Relaxed structures from a DFT study of these cases:
- an O vacancy with added 2 F near the interface of amorphous HfO2 on amorphous SiO2
- an O vacancy near the interface of amorphous HfO2 on amorphous SiO2

They can include metastable forms and reference structures, such as a clean host or a free molecule. Learned potentials proposed many of the starting structures, and made any amorphous part.

A periodic cell (F2Hf40O149Si35, charge +1, net moment 1 μB), relaxed in r2SCAN:
226
Lattice="11 0 0 0 11 0 0 0 24.3671" pbc="T T T"
O 7.028 3.683 0.089
Si 7.995 2.369 0.182
Hf 8.036 7.358 0.158
Hf 3.312 10.763 0.213
O 1.216 3.269 0.614
O 0.815 8.718 0.596
O 7.028 1.248 0.926
Hf 4.338 7.602 0.898
O 9.309 2.793 1.087
Hf 10.567 4.613 1.124
O 1.635 0.281 1.267
O 6.247 8.026 1.256
O 9.036 8.704 1.431
Hf 10.822 10.396 1.383
O 8.729 5.801 1.465
Hf 7.257 10.079 1.484
O 3.978 0.893 1.88
O 3.428 9.274 1.875
O 9.013 0.132 2.008
Hf 2.237 2.091 2.089
O 0.659 5.83 2.3
O 4.139 3.378 2.527
O 3.433 6.704 2.474
Hf 5.647 1.961 2.684
O 0.167 1.384 2.936
O 5.829 10.807 2.933
O 7.374 3.005 2.974
O 0.216 9.158 3.027
Hf 9.229 1.867 3.124
O 9.815 4.11 3.228
Hf 7.896 4.965 3.184
Hf 1.633 7.649 3.213
O 7.541 9.166 3.332
Hf 9.337 8.325 3.447
Hf 3.74 10.437 3.494
O 1.545 3.416 3.555
O 5.978 5.519 3.593
Hf 4.018 5.1 3.659
O 2.513 0.936 3.907
Hf 0.376 4.997 4.289
O 8.341 6.681 4.298
O 8.192 0.59 4.405
O 10.927 7.114 4.393
O 2.793 8.728 4.463
O 5.361 1.711 4.626
O 2.202 5.957 4.621
Hf 6.662 10.148 4.856
Hf 1.076 1.82 4.997
O 10.021 2.296 5.163
O 3.873 3.904 5.323
O 4.665 10.219 5.255
O 7.642 4.446 5.391
O 6.146 8.213 5.448
O 9.275 9.085 5.381
O 4.52 6.305 5.576
Hf 6.599 6.266 5.664
O 0.273 0.083 5.809
O 1.308 3.828 5.85
O 10.224 5.281 5.972
Hf 4.141 8.392 6.126
Hf 9.194 0.295 6.155
Hf 9.873 7.29 6.237
Hf 4.46 2.224 6.338
Hf 9.072 3.62 6.523
O 2.448 1.636 6.572
Hf 2.863 5.223 6.604
O 7.258 10.662 6.72
O 8.075 6.784 7.048
O 8.363 1.856 7.109
O 0.49 8.034 7.132
O 2.741 9.709 7.433
O 3.239 7.042 7.479
Hf 0.768 10.069 7.464
O 4.795 0.623 7.619
O 5.938 2.903 7.596
O 0.049 3.168 7.772
O 3.474 3.68 7.931
O 5.101 8.754 7.915
O 9.761 10.402 7.946
O 1.326 5.516 7.978
O 5.875 5.785 8.121
Hf 6.759 1.018 8.225
Hf 1.781 2.391 8.373
O 8.91 4.347 8.374
O 0.81 0.684 8.731
Hf 1.732 7.417 8.795
Hf 4.108 10.251 8.945
Hf 7.825 6.031 8.974
Hf 10.815 4.72 9.219
O 9.84 6.586 9.202
Hf 5.206 4 9.291
Hf 4.965 7.346 9.378
O 8.34 1.124 9.516
F 3.24 1.294 9.536
O 0.519 8.993 9.521
O 6.141 10.422 9.547
O 3.24 8.447 9.712
O 7.005 7.632 9.825
Hf 10.089 0.049 9.929
O 3.859 5.766 9.95
O 5.909 2.147 10.1
O 1.388 3.484 10.162
O 7.001 4.539 10.152
O 1.09 6.252 10.448
O 9.149 9.42 10.737
Hf 8.136 2.769 10.78
O 9.899 3.876 10.848
Hf 10.441 7.769 10.851
O 3.999 3.611 10.994
Hf 7.107 9.423 10.995
F 0.765 0.438 11.163
O 3.956 10.63 11.211
O 5.19 8.38 11.284
O 9.679 1.465 11.391
Hf 2.584 5.023 11.435
Hf 4.316 1.684 11.502
Hf 0.316 2.489 11.825
O 8.99 6.746 11.84
O 7.188 0.068 12.083
Si 4.224 9.345 12.186
O 2.463 1.938 12.347
O 0.422 7.924 12.51
O 7.555 2.635 12.614
O 0.975 4.271 12.872
O 3.438 5.891 12.976
O 7.307 8.296 12.987
O 2.976 8.715 12.985
O 5.296 1.561 13.146
Si 6.896 1.255 13.153
Si 8.435 7.118 13.293
O 5.236 9.774 13.414
O 0.368 1.842 13.707
Si 1.919 1.446 13.83
O 2.103 10.882 14.008
O 7.739 5.92 14.118
Si 0.125 7.619 14.062
O 9.626 4.167 14.216
Si 6.167 8.677 14.151
Si 0.225 4.547 14.345
Si 4.301 6.05 14.335
O 5.355 7.306 14.328
O 9.526 7.833 14.259
Si 2.381 9.36 14.37
O 0.473 6.128 14.534
O 7.465 0.853 14.598
O 5.042 4.623 14.569
O 2.797 2.236 14.901
O 1.038 8.648 14.895
Si 8.399 4.795 15.099
O 7.025 9.344 15.35
O 3.449 9.299 15.582
O 0.691 3.874 15.739
O 7.209 3.856 15.707
O 3.457 6.333 15.705
Si 7.651 10.812 15.797
Si 5.593 3.946 15.946
O 4.945 2.493 16.289
O 9.193 10.866 16.308
Si 3.392 2.041 16.389
O 9.138 5.477 16.366
O 0.279 1.454 16.831
O 3.095 0.54 16.874
O 6.792 0.283 17.071
Si 0.868 2.974 17.071
Si 3.354 9.97 17.055
O 5.061 4.879 17.18
Si 4.186 6.257 17.163
O 2.467 2.954 17.362
O 5.296 7.411 17.408
Si 10.003 0.668 17.473
O 4.722 9.876 17.832
Si 8.914 5.747 17.938
O 2.325 9.119 17.966
O 7.595 6.59 18.149
O 9.13 1.821 18.243
Si 6.147 10.405 18.244
O 3.078 6.528 18.311
O 0.118 3.522 18.408
O 10.168 6.576 18.507
Si 6.421 7.554 18.567
O 7.001 9.069 18.579
O 10.403 10.615 18.64
O 8.672 4.366 18.737
Si 9.663 3.14 19.036
Si 2.573 7.911 19.032
O 5.976 0.315 19.543
O 1.196 7.611 19.755
Si 10.652 7.246 19.885
O 5.873 7.12 20.035
Si 9.894 10.223 20.13
O 3.618 8.39 20.194
O 9.855 8.614 20.249
O 8.424 10.803 20.455
Si 7.026 0.553 20.723
O 9.672 2.922 20.66
O 7.204 2.142 20.837
O 10.461 6.175 21.097
Si 4.708 7.566 21.07
O 10.906 10.899 21.207
Si 8.375 2.901 21.639
O 3.934 6.291 21.706
O 7.825 4.366 22.041
O 6.35 0 22.075
O 5.41 8.51 22.22
O 0.973 1.881 22.644
O 1.02 7.512 22.638
Si 0.414 0.34 22.662
O 5.198 4.231 22.674
Si 10.658 6.574 22.653
O 2.585 4.123 22.799
Si 3.873 5.152 22.872
O 8.574 2.079 23.047
Si 6.136 9.728 23.01
O 1.721 10.291 22.987
Si 6.681 4.638 23.168
O 9.418 7.433 23.168
Si 1.972 2.813 23.537
O 6.744 6.167 23.61
Si 1.588 8.677 23.565
O 10.784 5.316 23.683
O 3.189 8.617 23.848
O 7.502 9.329 23.797
O 10.427 0.025 23.875
O 3.108 1.804 24.115
O 3.923 5.926 24.287
O 5.264 10.242 24.304

A periodic cell (F2Hf40O149Si35, charge +2), relaxed in r2SCAN:
226
Lattice="11 0 0 0 11 0 0 0 24.3671" pbc="T T T"
O 6.975 3.456 0.067
Hf 8.081 7.353 0.103
Si 8.113 2.288 0.191
Hf 3.312 10.678 0.237
O 1.266 3.319 0.548
O 0.948 8.546 0.504
Hf 4.32 7.516 0.882
O 7.406 1.062 1.059
O 9.345 2.897 1.096
Hf 10.625 4.63 1.143
O 6.22 8.009 1.233
Hf 10.835 10.176 1.194
O 1.614 0.226 1.328
O 8.986 8.893 1.367
O 8.772 5.95 1.541
Hf 7.07 9.955 1.452
O 4.048 0.862 1.834
O 3.492 9.258 1.835
Hf 2.39 2.092 1.938
O 9.787 0.35 2.359
O 0.67 5.81 2.361
O 3.448 6.654 2.47
O 4.102 3.356 2.603
Hf 5.651 1.941 2.818
O 0.415 2.11 2.878
O 0.219 8.964 2.881
O 7.328 3.078 2.961
O 5.782 10.784 2.974
Hf 9.148 2.009 3.156
Hf 7.904 5.073 3.235
Hf 1.624 7.547 3.216
O 9.77 4.198 3.278
O 7.53 9.172 3.28
O 1.234 3.267 3.37
Hf 9.334 8.325 3.429
Hf 3.681 10.422 3.509
Hf 4.058 5.127 3.75
O 5.993 5.552 3.679
O 2.559 1.045 3.868
O 8.074 0.656 4.345
O 8.368 6.714 4.351
O 2.779 8.711 4.434
Hf 0.277 5.024 4.451
O 10.929 7.128 4.484
O 2.168 5.885 4.59
O 5.367 1.736 4.706
Hf 6.661 10.092 4.88
Hf 1.112 1.839 5.078
O 9.971 2.316 5.068
O 4.661 10.196 5.231
O 3.835 3.872 5.345
O 9.204 9.131 5.293
O 0.333 10.888 5.292
O 7.665 4.47 5.501
O 6.125 8.166 5.463
O 4.455 6.271 5.594
O 1.243 3.821 5.821
Hf 6.546 6.22 5.813
Hf 9.232 0.356 6.018
O 10.149 5.369 6.107
Hf 4.106 8.367 6.132
Hf 9.838 7.401 6.279
Hf 4.437 2.238 6.414
O 2.459 1.528 6.63
Hf 2.732 5.165 6.634
Hf 9.096 3.635 6.67
O 7.324 10.662 6.704
F 0.087 1.41 6.977
O 8.364 1.849 7.1
O 8.052 6.887 7.101
O 0.479 8.207 7.124
Hf 0.908 10.27 7.114
O 2.799 9.682 7.315
O 3.17 7.032 7.478
O 4.852 0.593 7.598
O 5.907 2.906 7.653
O 9.897 10.351 7.721
O 3.349 3.644 7.947
O 5.077 8.765 7.917
O 1.221 5.613 8.012
O 5.848 5.803 8.018
O 10.942 3.323 8.084
Hf 6.797 0.979 8.239
Hf 1.614 2.307 8.42
O 8.727 4.284 8.537
Hf 1.628 7.512 8.76
O 1.119 0.391 8.86
Hf 4.063 10.285 8.921
Hf 7.766 6.084 8.976
Hf 5.091 4.012 9.299
O 9.759 6.596 9.258
Hf 10.808 4.792 9.365
Hf 4.872 7.36 9.361
F 3.336 1.434 9.518
O 8.421 1.163 9.607
O 6.115 10.447 9.565
O 3.164 8.495 9.67
O 0.403 8.974 9.675
Hf 10.159 10.756 9.72
O 6.891 7.614 9.844
O 3.822 5.747 9.916
O 5.911 2.199 10.116
O 6.82 4.651 10.202
O 1.379 3.549 10.261
O 1.056 6.309 10.494
Hf 7.985 2.942 10.559
O 9.045 9.308 10.672
O 9.823 3.776 10.925
Hf 10.401 7.72 10.96
Hf 7.047 9.385 11.017
O 10.745 0.979 11.096
O 3.973 3.641 11.065
O 3.901 10.661 11.197
O 5.083 8.379 11.267
Hf 4.268 1.713 11.527
Hf 2.573 5.082 11.474
Hf 0.259 2.646 11.898
O 8.958 6.668 11.922
O 7.278 10.965 12.132
Si 4.153 9.367 12.175
O 2.361 1.867 12.33
O 7.864 2.486 12.428
O 0.361 7.947 12.618
O 5.455 1.658 13.031
O 1.045 4.39 12.951
O 3.47 5.963 12.975
O 7.254 8.255 12.981
O 2.901 8.774 12.992
Si 7.032 1.247 13.073
Si 8.383 7.095 13.353
O 5.203 9.797 13.367
Si 1.828 1.449 13.848
O 0.306 1.949 13.765
O 1.923 10.883 14.044
Si 6.136 8.72 14.137
O 9.647 4.197 14.206
O 7.697 5.901 14.184
Si 0.057 7.65 14.17
Si 4.311 6.079 14.349
O 9.448 7.843 14.329
Si 0.239 4.599 14.409
O 5.332 7.357 14.375
Si 2.308 9.382 14.397
O 7.518 0.938 14.571
O 5.055 4.647 14.556
O 0.424 6.174 14.658
O 2.794 2.202 14.874
O 0.996 8.664 14.99
Si 8.402 4.762 15.112
O 7.017 9.421 15.293
O 3.435 9.345 15.556
O 7.213 3.803 15.683
O 3.452 6.321 15.717
O 0.702 3.898 15.781
Si 7.67 10.871 15.753
Si 5.599 3.937 15.921
O 4.941 2.487 16.245
O 9.21 10.898 16.27
Si 3.393 2.036 16.369
O 9.145 5.399 16.394
O 0.304 1.464 16.836
O 3.095 0.548 16.891
O 6.809 0.322 17.033
Si 3.369 9.978 17.048
Si 0.891 2.981 17.094
O 5.088 4.868 17.168
Si 4.205 6.241 17.161
O 2.493 2.963 17.351
O 5.307 7.41 17.382
Si 10.023 0.667 17.452
O 4.751 9.888 17.807
Si 8.916 5.707 17.954
O 2.354 9.104 17.953
O 7.606 6.569 18.136
Si 6.183 10.419 18.196
O 9.165 1.805 18.263
O 3.111 6.507 18.324
O 0.149 3.518 18.437
O 10.178 6.543 18.491
Si 6.446 7.563 18.523
O 7.038 9.075 18.514
O 10.407 10.568 18.583
O 8.689 4.344 18.789
Si 2.584 7.894 19.015
Si 9.697 3.123 19.057
O 6.046 0.323 19.506
O 1.201 7.589 19.725
Si 10.661 7.216 19.861
O 5.898 7.145 19.998
Si 9.932 10.187 20.082
O 3.611 8.38 20.194
O 9.863 8.582 20.231
O 8.486 10.793 20.466
Si 7.08 0.54 20.698
O 9.74 2.892 20.681
O 7.265 2.123 20.874
Si 4.722 7.55 21.027
O 10.457 6.147 21.081
O 0.011 10.846 21.113
Si 8.457 2.855 21.668
O 3.977 6.256 21.66
O 6.371 10.977 22.033
O 7.907 4.309 22.119
O 5.418 8.479 22.193
O 1.101 7.447 22.53
Si 0.47 0.281 22.579
O 1.018 1.823 22.61
O 5.245 4.202 22.644
Si 10.71 6.551 22.624
O 2.635 4.064 22.706
Si 3.909 5.108 22.808
Si 6.135 9.709 22.955
O 1.781 10.239 22.962
O 8.698 2.015 23.063
Si 6.718 4.525 23.208
O 9.503 7.453 23.174
Si 1.984 2.801 23.484
Si 1.693 8.591 23.461
O 10.813 5.33 23.699
O 6.82 6.036 23.73
O 7.476 9.263 23.749
O 10.442 10.923 23.748
O 3.285 8.572 23.789
O 3.082 1.793 24.168
O 3.921 5.864 24.238
O 5.302 10.275 24.277

A periodic cell (F2Hf40O149Si35), relaxed in r2SCAN:
226
Lattice="11 0 0 0 11 0 0 0 24.3671" pbc="T T T"
O 7.035 3.658 0.067
Hf 8.07 7.337 0.135
Si 8.009 2.349 0.171
Hf 3.311 10.749 0.214
O 0.775 8.691 0.499
O 1.216 3.244 0.553
O 7.041 1.227 0.911
Hf 4.352 7.607 0.898
O 9.331 2.788 1.052
Hf 10.63 4.623 1.144
O 6.276 8 1.241
O 1.62 0.247 1.256
Hf 10.822 10.323 1.313
O 8.757 5.758 1.392
O 9.063 8.672 1.43
Hf 7.298 10.063 1.493
O 3.978 0.877 1.851
O 3.431 9.263 1.884
O 9.062 0.136 1.966
Hf 2.226 2.093 2.065
O 0.648 5.899 2.315
O 4.189 3.361 2.467
O 3.455 6.701 2.464
Hf 5.673 1.937 2.618
O 0.229 1.467 2.941
O 7.405 2.971 2.928
O 5.845 10.778 2.891
O 0.254 9.113 2.986
Hf 9.293 1.879 3.095
Hf 7.909 4.928 3.102
O 9.843 4.129 3.216
Hf 1.682 7.629 3.251
O 7.617 9.198 3.345
O 1.599 3.513 3.401
O 5.978 5.492 3.517
Hf 9.389 8.292 3.471
Hf 3.743 10.455 3.504
Hf 4.011 5.05 3.626
O 2.588 1.022 3.924
O 8.317 6.664 4.168
Hf 0.409 5.002 4.349
O 8.263 0.598 4.373
O 10.957 7.117 4.496
O 2.811 8.761 4.487
O 5.433 1.672 4.567
O 2.235 5.989 4.602
Hf 6.689 10.191 4.837
Hf 1.152 1.995 4.987
O 10.052 2.346 5.159
O 4.698 10.249 5.241
O 3.927 3.893 5.288
O 7.655 4.442 5.328
O 6.172 8.258 5.405
O 9.353 9.047 5.392
Hf 6.624 6.311 5.5
O 4.565 6.306 5.581
O 0.368 0.162 5.725
O 1.329 3.89 5.831
O 10.197 5.307 6.045
Hf 9.292 0.314 6.096
Hf 4.17 8.407 6.165
Hf 4.493 2.187 6.254
Hf 9.94 7.319 6.364
Hf 9.044 3.642 6.506
O 2.463 1.65 6.597
Hf 2.829 5.19 6.585
O 7.354 10.647 6.685
O 8.018 6.77 7.004
O 8.473 1.822 7.138
O 0.587 8.066 7.225
O 2.921 9.81 7.281
Hf 0.973 10.104 7.291
O 6.03 2.895 7.404
O 3.197 7.051 7.484
O 4.894 0.668 7.61
O 9.923 10.33 7.795
O 3.498 3.677 7.891
O 0.012 3.04 7.981
O 1.319 5.475 8.035
O 5.142 8.748 7.952
Hf 6.872 0.992 8.207
O 5.738 5.786 8.26
Hf 1.791 2.359 8.415
O 8.822 4.304 8.394
O 1.055 0.49 8.791
Hf 7.764 6.063 8.941
Hf 1.775 7.332 8.969
Hf 4.184 10.344 8.957
Hf 5.286 3.9 9.084
O 9.773 6.569 9.136
Hf 10.806 4.68 9.2
Hf 4.866 7.389 9.422
O 6.217 10.438 9.515
O 8.51 1.063 9.6
F 3.371 1.448 9.585
O 3.183 8.671 9.627
O 0.477 8.893 9.698
Hf 10.17 10.75 9.784
O 6.126 2.184 9.89
O 6.903 7.582 9.89
O 3.406 6.144 10.062
O 6.982 4.582 10.162
O 1.424 3.459 10.269
O 0.884 6.131 10.526
Hf 8.033 2.848 10.56
O 4.073 3.745 10.692
O 9.078 9.26 10.674
O 9.859 3.726 10.81
Hf 10.395 7.616 10.924
Hf 7.086 9.392 10.991
O 4.049 10.84 11.223
O 10.622 0.906 11.261
O 5.078 8.501 11.299
Hf 2.595 5.061 11.592
Hf 4.001 1.956 11.682
Hf 0.252 2.634 11.837
O 8.897 6.639 11.874
Si 4.187 9.548 12.203
O 7.281 10.95 12.151
O 2.121 1.491 12.354
O 7.879 2.466 12.436
O 0.394 7.753 12.594
O 5.442 1.72 12.934
F 3.324 3.547 12.891
O 0.861 4.384 12.913
O 2.836 9.077 12.947
O 7.237 8.27 12.97
Si 6.992 1.25 13.052
O 3.365 6.167 13.066
Si 8.347 7.082 13.308
O 5.21 9.881 13.447
O 0.183 2.13 13.819
Si 1.539 1.275 13.898
O 7.618 5.911 14.136
Si 0.052 7.46 14.139
Si 6.153 8.772 14.138
O 1.21 10.735 14.138
O 9.487 4.128 14.329
O 9.455 7.788 14.262
Si 0.107 4.42 14.41
Si 4.249 6.209 14.413
O 5.302 7.458 14.428
Si 2.101 9.422 14.367
O 7.427 0.967 14.582
O 5.002 4.781 14.598
O 0.288 5.997 14.713
O 2.676 1.748 14.922
O 1.065 8.372 14.989
Si 8.281 4.828 15.155
O 7.073 9.431 15.288
O 3.234 9.636 15.496
O 7.114 3.854 15.731
Si 7.672 10.895 15.743
O 0.584 3.804 15.834
O 3.486 6.451 15.842
Si 5.5 3.95 15.902
O 4.879 2.463 16.054
O 9.225 10.905 16.222
Si 3.384 1.945 16.361
O 8.918 5.616 16.416
O 0.368 1.347 16.875
O 6.845 0.294 17.07
Si 0.896 2.893 17.113
Si 3.392 10 17.055
O 3.299 0.59 17.219
O 4.931 4.729 17.221
O 2.505 2.966 17.255
Si 4.271 6.217 17.251
Si 10.043 0.589 17.448
O 5.575 7.158 17.439
O 4.866 9.639 17.537
Si 8.981 5.704 18.014
O 2.413 9.14 18.006
Si 6.183 10.299 18.139
O 9.19 1.728 18.247
O 3.246 6.593 18.442
O 0.223 3.365 18.516
O 10.342 6.438 18.476
O 7.096 9.015 18.513
O 10.379 10.48 18.582
O 8.776 4.249 18.666
O 7.81 6.554 18.651
Si 6.551 7.497 18.678
Si 9.726 3.029 19.059
Si 2.64 7.958 19.098
O 5.919 0.14 19.482
O 1.242 7.623 19.758
Si 10.718 7.174 19.862
O 5.86 7.207 20.11
Si 9.876 10.126 20.087
O 9.863 8.516 20.207
O 3.618 8.478 20.302
O 8.397 10.694 20.405
Si 6.984 0.432 20.65
O 9.651 2.824 20.675
O 7.181 2.022 20.762
O 10.518 6.116 21.084
Si 4.689 7.59 21.144
O 10.883 10.842 21.15
Si 8.32 2.798 21.605
O 3.908 6.285 21.702
O 7.773 4.271 21.977
O 6.317 10.917 22.021
O 5.401 8.449 22.342
Si 0.417 0.309 22.597
O 0.98 1.851 22.571
Si 10.697 6.552 22.638
O 1.059 7.49 22.577
O 5.188 4.225 22.671
O 2.587 4.104 22.772
Si 3.862 5.144 22.87
O 1.729 10.273 22.922
O 8.522 2.007 23.024
Si 6.144 9.708 23.043
Si 6.684 4.606 23.141
O 9.446 7.416 23.13
Si 1.968 2.78 23.487
Si 1.6 8.668 23.504
O 6.799 6.135 23.564
O 10.839 5.324 23.692
O 10.437 0.009 23.818
O 3.187 8.62 23.849
O 7.532 9.333 23.799
O 3.101 1.766 24.059
O 3.928 5.928 24.278
O 5.277 10.243 24.322

A periodic cell (F2Hf40O149Si35), relaxed in r2SCAN:
226
Lattice="11 0 0 0 11 0 0 0 24.3671" pbc="T T T"
O 7.029 3.703 0.059
Hf 8.047 7.361 0.134
Si 7.986 2.386 0.178
Hf 3.342 10.766 0.223
O 1.218 3.28 0.577
O 0.801 8.749 0.551
O 7.024 1.275 0.932
Hf 4.326 7.589 0.922
O 9.302 2.821 1.065
Hf 10.612 4.62 1.164
O 6.239 8 1.203
O 1.672 0.255 1.272
O 9.028 8.705 1.401
Hf 10.838 10.409 1.399
O 8.72 5.84 1.484
Hf 7.263 10.081 1.475
O 4.015 0.895 1.866
O 3.486 9.287 1.876
O 9.004 0.126 1.977
Hf 2.247 2.095 2.069
O 0.676 5.848 2.327
O 4.154 3.377 2.538
O 3.438 6.69 2.504
Hf 5.659 1.958 2.702
O 0.155 1.382 2.843
O 5.862 10.803 2.948
O 7.378 3.018 2.983
O 0.195 9.074 2.977
Hf 9.221 1.883 3.081
O 9.821 4.148 3.207
Hf 7.913 4.979 3.198
Hf 1.611 7.602 3.259
O 7.515 9.093 3.281
Hf 9.318 8.251 3.407
O 1.503 3.411 3.459
Hf 3.767 10.449 3.503
Hf 4.014 5.078 3.7
O 5.982 5.473 3.656
O 2.553 0.98 3.887
O 8.34 6.639 4.322
O 8.186 0.565 4.357
Hf 0.388 4.924 4.383
O 10.917 7.09 4.439
O 2.795 8.734 4.467
O 5.351 1.704 4.636
O 2.173 5.938 4.65
Hf 1.059 1.854 4.947
Hf 6.728 10.059 4.864
O 9.95 2.349 5.054
O 4.73 10.167 5.234
O 9.181 9.055 5.311
O 0.293 10.867 5.295
O 3.879 3.885 5.358
O 7.665 4.416 5.493
O 6.168 8.145 5.483
O 4.478 6.28 5.574
Hf 6.56 6.188 5.723
O 1.274 3.765 5.917
Hf 9.258 0.351 6.046
O 10.199 5.312 6.052
Hf 4.144 8.347 6.113
Hf 9.873 7.343 6.245
Hf 4.45 2.193 6.333
O 2.478 1.475 6.557
Hf 9.118 3.634 6.624
Hf 2.751 5.161 6.615
O 7.349 10.65 6.718
F 0.112 1.434 6.935
O 8.384 1.847 7.114
O 8.078 6.804 7.064
O 0.491 8.204 7.112
Hf 0.938 10.284 7.079
O 2.812 9.643 7.327
O 3.223 7.011 7.505
O 4.865 0.58 7.59
O 5.903 2.882 7.624
O 9.945 10.346 7.733
O 3.357 3.639 7.95
O 5.1 8.767 7.919
O 1.224 5.626 8.011
O 5.835 5.775 8.041
O 10.939 3.286 8.146
Hf 6.812 0.976 8.218
Hf 1.649 2.317 8.289
O 8.749 4.272 8.534
Hf 1.654 7.526 8.734
O 1.143 0.41 8.831
Hf 7.77 6.053 8.938
Hf 4.072 10.279 8.901
Hf 5.103 3.998 9.261
O 9.757 6.589 9.277
Hf 4.887 7.349 9.34
Hf 10.833 4.793 9.362
F 3.339 1.444 9.504
O 8.441 1.148 9.61
O 6.136 10.444 9.565
O 3.187 8.491 9.683
O 0.433 8.977 9.693
Hf 10.211 10.758 9.714
O 6.912 7.596 9.833
O 3.833 5.747 9.93
O 5.927 2.187 10.099
O 6.837 4.627 10.192
O 1.406 3.593 10.289
Hf 8.015 2.935 10.534
O 1.078 6.328 10.491
O 9.072 9.307 10.662
O 9.839 3.777 10.939
Hf 10.416 7.711 10.946
Hf 7.072 9.373 10.981
O 10.774 0.966 11.12
O 4.001 3.643 11.063
O 3.919 10.662 11.188
O 5.111 8.376 11.271
Hf 4.296 1.716 11.493
Hf 2.593 5.086 11.451
Hf 0.295 2.656 11.864
O 8.973 6.669 11.942
Si 4.167 9.367 12.157
O 7.289 10.922 12.158
O 2.394 1.867 12.329
O 7.882 2.457 12.408
O 0.366 7.918 12.624
O 5.472 1.643 13.016
O 1.042 4.394 12.969
O 3.475 5.954 13
O 7.256 8.249 12.99
O 2.896 8.785 12.961
Si 7.048 1.228 13.063
Si 8.388 7.098 13.361
O 5.188 9.792 13.381
Si 1.839 1.456 13.832
O 0.327 1.98 13.757
O 1.895 10.886 14.034
Si 6.138 8.724 14.134
O 7.701 5.906 14.202
Si 0.056 7.63 14.17
O 9.642 4.19 14.254
O 9.452 7.843 14.344
Si 0.241 4.582 14.42
Si 4.316 6.081 14.367
O 5.338 7.361 14.401
Si 2.293 9.383 14.361
O 7.527 0.944 14.579
O 5.067 4.652 14.589
O 0.414 6.16 14.687
O 2.808 2.184 14.879
O 0.997 8.654 14.979
Si 8.406 4.783 15.145
O 7.019 9.432 15.294
O 3.416 9.348 15.523
O 7.222 3.823 15.73
O 3.469 6.32 15.747
O 0.703 3.891 15.805
Si 7.69 10.873 15.757
Si 5.605 3.934 15.948
O 4.954 2.475 16.252
O 9.236 10.884 16.274
Si 3.404 2.025 16.371
O 9.141 5.451 16.418
O 0.322 1.446 16.85
O 3.108 0.54 16.904
Si 3.381 9.966 17.016
O 6.866 0.317 17.067
Si 0.902 2.966 17.109
O 5.072 4.839 17.204
Si 4.208 6.224 17.196
O 2.507 2.953 17.355
O 5.328 7.367 17.441
Si 10.034 0.659 17.466
O 4.801 9.855 17.688
Si 8.946 5.726 17.988
O 2.389 9.102 17.95
O 9.166 1.814 18.239
O 7.632 6.568 18.221
Si 6.191 10.397 18.191
O 3.104 6.505 18.348
O 0.17 3.487 18.465
O 10.213 6.557 18.525
O 7.036 9.058 18.544
Si 6.454 7.545 18.591
O 10.415 10.594 18.63
O 8.72 4.345 18.785
Si 2.608 7.908 19.035
Si 9.702 3.109 19.067
O 5.971 0.276 19.507
O 1.222 7.641 19.752
Si 10.687 7.241 19.901
O 5.908 7.142 20.065
Si 9.903 10.211 20.125
O 3.656 8.407 20.183
O 9.87 8.602 20.247
O 8.423 10.78 20.421
Si 7.023 0.529 20.688
O 9.694 2.866 20.683
O 7.215 2.117 20.791
O 10.507 6.169 21.11
Si 4.725 7.579 21.084
O 10.901 10.897 21.206
Si 8.371 2.865 21.63
O 3.934 6.305 21.697
O 7.829 4.339 21.999
O 6.349 10.993 22.042
O 5.408 8.523 22.232
O 1 1.885 22.604
O 5.207 4.242 22.636
O 1.052 7.521 22.623
Si 0.438 0.347 22.655
Si 10.686 6.589 22.67
O 2.598 4.126 22.771
Si 3.881 5.157 22.859
O 8.542 2.053 23.04
Si 6.15 9.739 23.008
O 1.749 10.302 22.954
Si 6.693 4.644 23.128
O 9.435 7.455 23.142
Si 1.983 2.818 23.517
O 6.777 6.176 23.536
Si 1.606 8.698 23.549
O 10.8 5.351 23.718
O 7.52 9.338 23.775
O 10.464 0.059 23.882
O 3.203 8.626 23.858
O 3.113 1.813 24.109
O 3.933 5.919 24.277
O 5.299 10.277 24.299
